| Crystal | System | Method | Remark | Change in work function on coating [eV] |
|---|---|---|---|---|
| clean TiN(100) | ordered monolayer of the sulfonic acid C18H38O3S (R-SO3H → RSO3* + ½ H2, R = octadecyl), 3.74 molecules per nm², 1 per cell | optB88-vdW on rev-vdW-DF2 geometries | this kind of calculation missed its lab check; such changes were mostly too negative; noisy by about 0.05 eV | 1.10 |